1. rhombohedral ordered AlSe0.5S0.5 (space group No. 160), two-dimensional (2D) nanosheet, N = 2 layers: PBE+rVV10L (remark: doubtful) ionization potential (IP) 5.77 eV
2. monoclinic Pb6Se2STe3 (space group No. 8): PBEsol (remark: doubtful) CBM effective mass 0.12 m_0
3. tetragonal ordered BeSi0.5Ge0.5As2 (space group No. 82), silicon-site gallium (GaSi), 1 out of 5: PBE+D3(BJ) computed largest energy gap near the Fermi level 0.599 eV, computed energy of the lowest unoccupied state relative to the highest occupied state 0.000 eV
4. MnP-type ZrTe(001) surface (space group No. 62), slab thickness = 10.5 Å: PBEsol (remark: doubtful: it includes the strain energy of another functional's geometry) E_surf 1.21 J/m2
5. GeSi4C (space group Cm), (010) surface, 5.4 Å film: PBEsol WF 5.09 eV
6. hexagonal TaTiSi2(11-20) surface (space group No. 187), slab thickness = 7.3 Å: PBEsol nearest-neighbor distance averaged over all atoms 2.584 angstrom, slab thickness between the outermost nuclei 5.626 angstrom, shortest interatomic distance 2.547 angstrom
7. monoclinic ordered In0.5Ga0.5AlSe2.5S0.5 (space group No. 6): PBEsol ρ_calc 4.368 g/cm³, nearest-neighbor distance averaged over all atoms 2.389 angstrom, a-axis lattice constant 6.060 angstrom, b 3.804 angstrom, lattice constant c 10.97 angstrom, conventional unit cell angle β 90.25 deg
8. trigonal MgSiN2(11-20) surface (space group No. 156), slab thickness = 7.8 Å: PBE nearest-neighbor distance averaged over all atoms 1.777 angstrom, slab thickness between the outermost nuclei 6.813 angstrom, shortest interatomic distance 1.635 angstrom
9. orthorhombic PdCo4 (space group No. 71): PBE formation enthalpy 0.05 eV atom⁻¹
10. η-Hf3N2 (space group R-3m), (11-20) surface, 11.3 Å film: PBE nearest-neighbor distance averaged over all atoms 2.189 angstrom, slab thickness between the outermost nuclei 9.616 angstrom, shortest interatomic distance 2.051 angstrom
11. orthorhombic perovskite MgGeO3(001) surface, slab thickness = 5.0 Å: LDA CBM depth below vacuum 4.25 eV
12. Al4C3 (space group C2/m), neutral Al vacancy (site 2 of 2), under +1.2% of biaxial strain in the (11-20) plane, 28-atom cell, Al-rich: MACE-MPA-0 (machine-learned potential) energy of formation 3.65 eV
13. LiGaAsI (space group R3m): MACE-MPA-0 (machine-learned potential) cell volume per atom 27.6 A^3/atom
14. monoclinic CdGeI4 (space group No. 6): HSE06@PBE computed direct band gap 2.951 eV
15. rhombohedral PbSiGe2 (space group No. 160): PET-MAD-S 1.6 (machine-learned potential) (remark: without LO-TO splitting) highest-frequency Γ mode without LO–TO splitting 371 cm^-1
16. tetragonal BiOCl (space group No. 129), two-dimensional (2D) nanosheet, N = 3 layers: PBE+D3(BJ) computed direct band gap 3.110 eV; vs experimental value: bulk BiOCl (P4/nmm): smallest direct gap = 3.5 eV (298 K, optical absorption)